At the rSCAN level, a Sb-for-Ge substitution in a sheet of germanium(II) sulfide (GeS) (with 25% antimony) (remark: doubtful) shows a work function of 4.1 eV.
According to r2SCAN meta-GGA, an isolated sheet of Sn3H has an electron affinity of 4.4 eV.
According to HSE06 hybrid DFT, a neutral Sn-on-Si antisite in SnSi2Ge3 [I-4m2] (under +1% of biaxial strain in the (001) plane, 54-atom cell) has a calculated widest gap near the Fermi level of 0.838 eV and a calculated gap between filled and empty levels of 0.838 eV.
According to rVV10, a W-for-Ta substitution in C15 TaV2 (sublattice concentration 1/8) has a density of states within about 0.4 eV of the Fermi level of 1.298 states/eV per atom.
According to MACE-MPA-0 (machine-learned potential), ZnCdO2 [P-4m2] has a shear modulus (Hill average) of 26.69 GPa, a Young's modulus (Hill average) of 74.02 GPa, an energy of mixing from CdO and ZnO in the F-43m structure of 17.43 meV/atom, a Poisson's ratio (Hill average) of 0.387, a longitudinal speed of sound in a polycrystal of 4.907 km/s and a transverse speed of sound in a polycrystal of 2.109 km/s.
According to MACE-MPA-0 (machine-learned potential), a Zn-for-Al substitution in tetragonal CuAlSi2N4 [I-4] (sublattice concentration 1/4) has a substitution energy of 2.0 eV.
According to DFT (PBEsol), cubic CoMn(110) surface [Pm-3m] (6.0 Å slab) has a net magnetic moment of 2.0 μB/atom.
At the PBE0@PBE level, an isolated sheet of orthorhombic aluminium oxyfluoride (AlOF) [Pmmn] (2L) shows an ionization energy of 9.6 eV.
At the rev-vdW-DF2 level, Sc4SeTe5 [Cm] shows a volume of 28 Å³/atom.
According to DFT (PBEsol), an isolated sheet of Janus PtSSe [P3m1] (3L) (remark: doubtful) has a work function of 4.4 eV.
At the DFT (PBE) level, orthorhombic HfTiCSi(010) surface [Pmc21] (9.6 Å slab) shows a surface energy of 1.9 J/m2.
At the rigid-ion Morse (force field) level, monoclinic Al2GeSiO7(010) surface [Cm] (7.8 Å slab) shows a surface energy of 2.4 J/m2.